At the DFT (r2SCAN) level, the (11-20) facet of Sc2SeS in P63/mmc (thickness t = 5.5 Å) shows a surface energy of 1.08 J/m2.
At the DFT (LDA) level, the (100) surface of AgCd2AlO4 in I-42m (12.6 Å film) (remark: doubtful: it includes the strain energy of another functional's geometry) shows a surface energy of 1.38 J/m2.
At the DFT (r2SCAN) level, the (10-10) surface of Cu2Si in P-62m (4.0 Å film) shows a surface energy of 1.28 J/m2.
At the DFT-PBEsol level, the (11-20) facet of Ta3W3Mo in R3m (thickness t = 9.0 Å) shows a surface energy of 3.12 J/m2.
At the hybrid DFT (HSE06) level, the (001) facet of PbCdOCl2 in P21/c (thickness t = 8.9 Å) shows a surface energy of 0.43 J/m2.
At the PET-OMAD-S (machine-learned potential) level, the (11-20) facet of Zr4AuGaN2 in P-6m2 (thickness t = 6.5 Å) shows a surface energy of 1.78 J/m2.
At the PET-OMat-S (machine-learned potential) level, the (100) facet of SrGeV2O8 in C2/m (thickness t = 4.2 Å) shows a surface energy of 1.52 J/m2.
At the hybrid DFT (HSE06) level, the (100) facet of LaBi2Sb2 in Cmcm (thickness t = 9.0 Å) (remark: doubtful: it includes the strain energy of another functional's geometry) shows a surface energy of 0.50 J/m2.
According to DFT-PBEsol, the (100) surface of NbSn2 in I4/mcm (10.3 Å film) has a surface energy of 1.71 J/m2.
At the DFT (r2SCAN) level, the (0001) facet of Fe3As in P63/mmc (thickness t = 6.3 Å) shows a surface energy of 1.32 J/m2.
At the MACE-MPA-0 (machine-learned potential) level, the (001) facet of Sc4AsSe4 in I4/m (thickness t = 8.1 Å) shows a surface energy of 0.38 J/m2.
Experimentally, ZnTe (F-43m) has a surface energy of 0.56 J/m² ((110) face, fracture energy, fracture experiments). At the DFT-PBEsol level, the (010) facet of ZnTe in Pmmn (thickness t = 6.6 Å) shows a surface energy of 0.20 J/m2.